DFT results

Within r²SCAN+D3(BJ)-ATM, GeSnO4 (P21/c) is found to have an average volume per atom of 10.6 Å³/atom.
CoTe5 (P2/m) (under 3 GPa pressure) was studied in DFT-r2SCAN, where its average volume per atom equals 26.9 Å³/atom.
Within PET-OMat-S (machine-learned potential), SrCuAs (P-6m2) is found to have an average volume per atom of 22.9 Å³/atom.
Ca2Zn2SiAs (P-6m2) was studied in DFT-r2SCAN, where its bulk modulus equals 57 GPa.
Within vdW-DF-cx, RbScO2 (P4/nmm) (remark: without LO-TO splitting) is found to have a highest Γ-point phonon frequency of 770 cm⁻¹.
Cu4Sn2S2TeSe3 (P1) was studied in DFT-PBEsol, where its highest zone-center phonon frequency of the computed cell equals 294.2 cm⁻¹ and its formation energy referenced to the Cmc21 phases of Cu2SnSSe2 and Cu2SnSTe2 equals 5.170 meV atom⁻¹.
Within DFT-r2SCAN, TaNb4 (R-3m) is found to have a density of 10.18 g/cm³, an average nearest-neighbor distance ⟨d_NN⟩ of 2.837 Å, an a-axis length of 4.674 Å, a unit-cell edge length c of 14.29 Å and an avg. NN distance at the Nb site (8 neighbors) of 2.858 Å.
Within SevenNet-0 (machine-learned potential), BaGe2O5 (barium digermanate) (C2/c) is found to have a ΔE_f of -2.01 eV atom⁻¹.
Within WC, MgZnCl4 (I-4) is found to have a calculated band gap of 4.70 eV.
Zn2OSe (I-42d) was studied in DFT (LDA), where its calculated smallest valence-to-conduction band gap at the same k-point equals 0.496 eV.
RuCoAl (Cmcm) (-1.6% biaxial strain parallel to (001)) was studied in optB88-vdW, where its magnetization M equals 0.61 μB/atom.
Within N12-SX, K2SrCdNiS4 (Cm) is found to have a magnetization M of 0.22 μB/atom.